Computed values

formula & symmetry & theory & volume [Å³/atom] \\
\hline
NaVF6 & C2/m & r2SCAN meta-GGA & 15.6 \\